According to DFT-HSE06, CaAg2GeF8 (space group Cmmm, #65) has a calculated widest gap near the Fermi level of 3.675 eV and a calculated gap between filled and empty levels of 3.675 eV.